Crystal, Space group, System, Method, Energy of substitution [eV]
Si₅C, I4̄m2, "boron atom occupying a carbon lattice site, 1-in-5 replacement", PET-OMat-S (machine-learned potential), -0.72